DFT results

We ran PBEsol ΔSCF on r²SCAN+rVV10 geometries on a surface Ru atom (bonded to 9 Ru, and to O and Ru of the adsorbate; 0.1 Å above the adsorbate-free surface's top heavy atom; one of 2 alike) beside reacted RuO4 (split into O2Ru (on Ru) and 2 × O (on Ru)) on clean (0001) surface of ruthenium (coverage 0.99 per nm²) (remark: its lab check passed, but had no case like this; other products may be lower) and found that its Ru 3d5/2 core-level binding energy relative to E<sub>F</sub> (calibrated against one experimental peak) is 280.10 eV and its Ru 3d5/2 binding energy shift relative to the substrate peak is 0.10 eV.